Crystal, Symmetry, Case, Theory, Result
Sn2GeSi9, P3m1, -, hybrid DFT (HSE06), density of states within about 0.4 eV of the Fermi energy 0.054 states/eV per atom
monoclinic C3 Si2 Ta1, Cm, "neutral carbon-on-silicon antisite (C_Si) (site 4 of 4), 36-atom cell", DFT (PBEsol), density of states within about 0.4 eV of the Fermi energy 0.254 states/eV per atom
hexagonal C2 Mg1 Zr3, P6₃/mmc, "nitrogen-for-carbon substitution (N_C), 1 in 12", DFT (PBEsol), density of states within about 0.4 eV of the Fermi energy 0.559 states/eV per atom
Ta2Nb2V3C7, R-3m, "Si substituting for C (next to 6 V), 4.76% Si", hybrid DFT (HSE06), density of states within about 0.4 eV of the Fermi energy 0.358 states/eV per atom
tetragonal Bi2 Cu2 La1 O4 S2, I4/mmm, -, HISS, density of states within about 0.4 eV of the Fermi energy 0.256 states/eV per atom
tetragonal Mg1 Sc1 Y2, P4mm, -, OFR2, density of states within about 0.4 eV of the Fermi energy 1.426 states/eV per atom
MgHf2C, P63/mmc, -, HSEsol, density of states within about 0.4 eV of the Fermi energy 0.474 states/eV per atom
monoclinic Al4 Pt7 Sn1, Cm, close pair, DFT (PBEsol), density of states within about 0.4 eV of the Fermi energy 0.323 states/eV per atom; pairwise interaction energy ΔE_int (positive = repulsive) 0.891 eV
monoclinic Ba3 O9 Sn2 Ta1, P2/m, "neutral oxygen vacancy (V_O) (site 1 of 4), 30-atom cell", DFT (r2SCAN), density of states within about 0.4 eV of the Fermi energy 0.000 states/eV per atom
Ge4C, P-1, "In substituting for Ge (site 4 of 4), 1 in 24", HSE03, density of states within about 0.4 eV of the Fermi energy 0.066 states/eV per atom
tetragonal Ge1 Mn6 N2 Zn1, P4/mmm, -, DFT (r2SCAN), density of states within about 0.4 eV of the Fermi energy 0.525 states/eV per atom; spin polarisation in the vicinity of the Fermi level -52.42 %; largest local spin magnetic moment μ_spin 3.270 Bohr magnetons
cubic Ir1 Rh7, Fm3̄m, -, hybrid DFT (HSE06), density of states within about 0.4 eV of the Fermi energy 0.913 states/eV per atom